Simulation summary

- AlB2-type HfB2, +2% uniaxial strain along [1-100]: r²SCAN ⟨ε_⊥⟩ -0.298 %
- GaAgMg2Te4 in I-42m, no. 121, +1.5% uniaxial strain along [001]: HSE06 ⟨ε_⊥⟩ -0.575 %
- Al3InP2As2 in P-4m2, no. 115, +2% uniaxial strain along [110]: r²SCAN ⟨ε_⊥⟩ -0.649 %
- Zn2SiO4 in I-42m, +1% uniaxial strain along [001]: r²SCAN ⟨ε_⊥⟩ -0.425 %
- Pt3Se4Te2 in P3m1, no. 156, +0.8% uniaxial strain along [11-20]: r2SCAN+D3(BJ) ⟨ε_⊥⟩ -0.355 %
- Nb2SrBa3O9 in P-3m1, no. 164, +1% uniaxial strain along [11-20]: r²SCAN ⟨ε_⊥⟩ -0.349 %
- HgNa2SiS4 in I-42m, no. 121, -1.5% uniaxial strain along [110]: HSE06 ⟨ε_⊥⟩ 0.351 %
- YTlSSe in P-6m2, -1.2% uniaxial strain along [0001]: r²SCAN ⟨ε_⊥⟩ 0.320 %
- SnRaLiNaSe4 in I-4, no. 82, +3.6% uniaxial strain along [001]: r²SCAN ⟨ε_⊥⟩ -0.865 %
- IrSb in P63/mmc, no. 194, +1.2% uniaxial strain along [1-100]: PBEsol ⟨ε_⊥⟩ -0.448 %
- Ag2Cs3Cl2Br3 in I4/mmm, no. 139, +2% uniaxial strain along [110]: r²SCAN ⟨ε_⊥⟩ -0.427 %
- Cr2LaSi2C in P4/mmm, no. 123, -1% uniaxial strain along [001]: r²SCAN ⟨ε_⊥⟩ 0.157 %